DFT results

At the PBE0-D3(BJ)//ωB97X-D3(BJ) level, gas-phase silyl group transfer between InF3 and Si2H6 producing In(SiH3)F2 and SiH3F (remark: not checked against measurements) shows an activation enthalpy at 298 K relative to the separated reactants on the singlet surface of 4.4 kJ/mol.

According to PW6B95-D3(BJ)//ωB97X-D3(BJ), gas-phase silyl group transfer between ZrCl4 and SiHCl3 producing Zr(SiCl3)Cl3 and HCl (remark: not checked against measurements; the saddle lies below the separated products) has an activation enthalpy at 298 K relative to the separated reactants on the singlet surface of 180.1 kJ/mol.

According to CCSD(T)//PBE0-D3(BJ), the gas-phase reaction SeH(NHtBu) → SeH(NH2) + Me2C=CH2 (remark: not checked against measurements) has a H_TS − H_reactants at 298 K, single step of 259.8 kJ/mol.

At the PW6B95-D3(BJ)//ωB97X-D3(BJ) level, the gas-phase reaction SiH3N(CH3)2 + HCOOH → SiH3OCHO + HN(CH3)2 (remark: the same calculation in ωB97M-V missed its lab check on activation energies) shows an activation enthalpy at 298 K relative to the separated reactants on the singlet surface of -23.7 kJ/mol.

According to PBE0-D3(BJ), the gas-phase reaction Nb(NEtMe)5 + NH3 → Nb(NH2)(NEtMe)4 + HNEtMe (remark: not checked against measurements; the barrier from the reactants' complex may be much higher) has a single-step enthalpy barrier at 298 K from separated reactants of 29.3 kJ/mol and an Eyring activation entropy of one step at 298 K and 1 bar, with separated reactants as reference of -168 J/(mol K).

At the ωB97M(2)//PBE0-D3(BJ) level, the gas-phase reaction SnH3(OMe) → SnH2 + MeOH (remark: not checked against measurements) shows a H_TS − H_reactants at 298 K, single step of 197.7 kJ/mol.

According to ωB97M-V//ωB97X-D3(BJ), the gas-phase reaction SiCl4 + HI → SiCl3I + HCl (remark: this method missed its lab check on activation energies) has an activation enthalpy at 298 K relative to the separated reactants on the singlet surface of 183.9 kJ/mol.

According to r2SCAN-D4//ωB97X-D3(BJ), the formation of SiH3CH2 and H2O from SiH3CH3 and OH via gas-phase abstraction (remark: the same calculation in ωB97M-V missed its lab check on activation energies) has a 298 K activation enthalpy for the doublet channel measured from the separated-reactant asymptote of -21.1 kJ/mol.

At the optB88-vdW//PBE0-D3(BJ) level, the gas-phase reaction Al(N(CH3)2)2I → AlH(N(CH3)2)I + CH3NCH2 (remark: the same calculation in ωB97M-V missed its lab check on main-group barriers; the saddle lies below the separated products) shows a transition-state enthalpy relative to reactants at 298 K, one step of 150.9 kJ/mol.

At the CCSD(T)//PBE0-D3(BJ) level, the gas-phase reaction Hdmap → CH3CHCHN(CH3)CH3 + H2O (Hdmap: 1-dimethylamino-2-propanol) (remark: the same calculation in ωB97M-V missed its lab check on main-group barriers) shows a transition-state enthalpy relative to reactants at 298 K, one step of 284.5 kJ/mol.

According to PW6B95-D3(BJ)//ωB97X-D3(BJ), the gas-phase reaction SiF4 + CH3OH → SiF3OCH3 + HF (remark: the same calculation in ωB97M-V missed its lab check on activation energies) has an activation enthalpy at 298 K relative to the separated reactants on the singlet surface of 74.5 kJ/mol.

According to ωB97M-V//PBE0-D3(BJ), the gas-phase reaction ZnEt2 + NH3 → ZnEt(NH2) + C2H6 (remark: not checked against measurements; the barrier from the reactants' complex may be much higher) has a single-step enthalpy barrier at 298 K from separated reactants of 107.4 kJ/mol, a one-step Gibbs activation energy at 298 K and 1 bar with respect to the free reactants of 150 kJ/mol, a one-step Gibbs activation energy at 500 K and 1 bar with respect to the free reactants of 180 kJ/mol and a one-step Gibbs activation energy at 700 K and 1 bar with respect to the free reactants of 209 kJ/mol.

According to PBE0-D3(BJ), the gas-phase reaction Si(nPr)(OMe)3 → SiH(nPr)(OMe)2 + HCHO (remark: not checked against measurements) has a H_TS − H_reactants at 298 K, single step of 290.7 kJ/mol and a molar entropy of activation for one step at 298 K and 1 bar of -28 J/(mol K).

According to r2SCAN-D4//PBE0-D3(BJ), the gas-phase reaction Hf(NMe2)3(OEt) → HfH(NMe2)3 + MeCHO (remark: not checked against measurements; the saddle lies below the separated products; a lower saddle may have been missed) has a H_TS − H_reactants at 298 K, single step of 207.8 kJ/mol.

At the CCSD(T)//PBE0-D3(BJ) level, the gas-phase reaction Hf(NHiPr)(NMe2)3 → HfH(NMe2)3 + HN=CMe2 (remark: not checked against measurements; the saddle lies below the separated products) shows a H_TS − H_reactants at 298 K, single step of 149.5 kJ/mol.

At the PBE0-D3(BJ) level, the gas-phase reaction Te(tBu)2 + HF → Te(tBu)F + isobutane (remark: not checked against measurements; the barrier from the reactants' complex may be much higher) shows a single-step enthalpy barrier at 298 K from separated reactants of 189.4 kJ/mol and an Eyring activation entropy of one step at 298 K and 1 bar, with separated reactants as reference of -129 J/(mol K).